{"formula": "tetragonal La₂Pd₃AuP₄", "sg": "P4̄m2, No. 115", "xc": "r²SCAN", "volume [Å³/atom]": 18}
{"formula": "tetragonal LiAuGa₂Se₄", "sg": "I4̄, No. 82", "xc": "r²SCAN", "volume [Å³/atom]": 24}
{"formula": "rhombohedral Ti₃Al₄C₆", "sg": "R3̄m, No. 166", "xc": "r²SCAN", "volume [Å³/atom]": 11}
{"formula": "monoclinic ordered Rb₁.₅Li₀.₅PaTe₃", "sg": "C2/m, No. 12", "xc": "r2SCAN+rVV10", "volume [Å³/atom]": 38}
{"formula": "HfPd7", "sg": "Fm-3m", "xc": "r²SCAN", "volume [Å³/atom]": 15}
{"formula": "Li4PbPdO6", "sg": "C2", "xc": "r²SCAN", "volume [Å³/atom]": 10}
{"formula": "tetragonal Co₂RuGaC", "sg": "P4/mmm, No. 123", "xc": "r²SCAN", "volume [Å³/atom]": 11}
{"formula": "tetragonal NbNi₄Zn₅", "sg": "P4/mmm, No. 123", "xc": "r²SCAN", "volume [Å³/atom]": 12}
{"formula": "orthorhombic Ca₅In₆", "sg": "Immm, No. 71", "xc": "r²SCAN", "volume [Å³/atom]": 29}
{"formula": "tetragonal NaCuPdF₆", "sg": "P4₂nm, No. 102", "xc": "r2SCAN+U", "volume [Å³/atom]": 12}
{"formula": "hexagonal Hf₃Zr₂Pt₃", "sg": "P6₃/mcm, No. 193", "xc": "r²SCAN", "volume [Å³/atom]": 19}
{"formula": "Ti6PdSn2", "sg": "P-62m", "xc": "r²SCAN", "volume [Å³/atom]": 18}
{"formula": "Al(HPO4)(H2PO4)·H2O", "sg": "P21/c", "xc": "r2SCAN+rVV10", "volume [Å³/atom]": 9}
{"formula": "KPaUO6", "sg": "Imma", "xc": "r²SCAN", "volume [Å³/atom]": 20}
{"formula": "trigonal LiPbNpBr₆", "sg": "P3̄1c, No. 163", "xc": "r2SCAN+U", "volume [Å³/atom]": 33}
{"formula": "monoclinic Pb₄Po₃I₂", "sg": "C2/m, No. 12", "xc": "r2SCAN+rVV10", "volume [Å³/atom]": 39}
{"formula": "tetragonal Fr₃WF₇", "sg": "P4/mbm, No. 127", "xc": "r2SCAN+U", "volume [Å³/atom]": 22}
{"formula": "NiAu5", "sg": "Amm2", "xc": "r²SCAN", "volume [Å³/atom]": 17}
{"formula": "cubic Rb₄BaU₃O₁₂", "sg": "Im3̄m, No. 229", "xc": "r²SCAN", "volume [Å³/atom]": 18}
{"formula": "tetragonal SrRh₂InSi", "sg": "P4/nmm, No. 129", "xc": "r²SCAN", "volume [Å³/atom]": 19}
{"formula": "tetragonal Pt₂ZnIn", "sg": "P4/mmm, No. 123", "xc": "r²SCAN", "volume [Å³/atom]": 16}
{"formula": "monoclinic Rb₃Pu₂TiSe₆", "sg": "C2/m, No. 12", "xc": "r2SCAN+rVV10", "volume [Å³/atom]": 30}
{"formula": "orthorhombic PdSnTe", "sg": "Pca2₁, No. 29", "xc": "r²SCAN", "volume [Å³/atom]": 24}
{"formula": "orthorhombic Hf₃Ti₄As₄", "sg": "Immm, No. 71", "xc": "r²SCAN", "volume [Å³/atom]": 17}
{"formula": "orthorhombic KHgOCl", "sg": "Pmma, No. 51", "xc": "r2SCAN+rVV10", "volume [Å³/atom]": 26}
{"formula": "cubic MnCoPdGa", "sg": "F4̄3m, No. 216", "xc": "r²SCAN", "volume [Å³/atom]": 13}
{"formula": "cubic K₂Ca₂(SO₄)₃", "sg": "P2₁3, No. 198", "xc": "r²SCAN", "volume [Å³/atom]": 15}
{"formula": "cubic La₃In₅O₁₂", "sg": "Ia3̄d, No. 230", "xc": "r²SCAN", "volume [Å³/atom]": 15}
{"formula": "monoclinic RbCr₂SnO₈", "sg": "C2/m, No. 12", "xc": "r2SCAN+U", "volume [Å³/atom]": 16}
{"formula": "orthorhombic La₂CuScTe₅", "sg": "Cmc2₁, No. 36", "xc": "r2SCAN+rVV10", "volume [Å³/atom]": 29}
{"formula": "monoclinic PdAg₄", "sg": "C2/m, No. 12", "xc": "r²SCAN", "volume [Å³/atom]": 17}
{"formula": "hexagonal CaCo₆Sb₄", "sg": "P6̄m2, No. 187", "xc": "r²SCAN", "volume [Å³/atom]": 16}